| Compound | Symmetry | Case | Functional | Result |
|---|---|---|---|---|
| Ta3Mo3N4 | P4mm | O substituting for N (site 4 of 4), 25% O | PBEsol | density of states within about 0.4 eV of the Fermi level 0.332 states/eV per atom |
| NbWAl₆ | P4/mmm | - | r2SCAN | density of states within about 0.4 eV of the Fermi level 0.401 states/eV per atom |
| 2H-AuAlO₂ | - | Zn at the Al position, 1 in 8 | PBE | lattice constant a 2.965 Å; mean distance from the doped site to its 6 nearest neighbours 2.068 Å; change in volume per atom 0.984 % |
| Sc₂AlN₃ | I4/mmm | neutral Sc monovacancy, 30-atom cell | PBEsol | computed widest gap near the Fermi level 0.801 eV; computed gap between filled and empty levels 0.000 eV |